Simulation summary

When AlCl3(a) → AlCl2(a) + Cl(a) on the Rh(100) facet is calculated with optB88-vdW//rev-vdW-DF2 (remark: this method puts whole depositions too far uphill), the surface reaction energy ΔE, each adsorbate in its own cell is -0.36 eV.